crystal; symmetry; method; mean free-carrier plasma frequency ω_pl [eV]
Y4BCF; R-3m; r2SCAN, from the Fermi surface; 1.75
BaSi6; Cmcm; r2SCAN+rVV10, from the Fermi surface; 4.39
ZrTiAs; I4/mmm; r2SCAN+rVV10, from the Fermi surface; 3.53
YMgSn; Pnma; r2SCAN, from the Fermi surface; 2.70
Y2IrI2; P6_3/mmc; r2SCAN+rVV10, from the Fermi surface; 2.37
RaW3P3; P6_3/m; r2SCAN, from the Fermi surface; 1.91
PdTa2Se6; C2/m; r2SCAN+rVV10, from the Fermi surface; 1.58
PtPoTe; P-3m1; r2SCAN+rVV10, from the Fermi surface; 4.50